Co5Ni3SiGe3 (P3m1) (at 12 GPa) was studied in RPBE, where its magnetic moment per atom equals 0.07 μB/atom.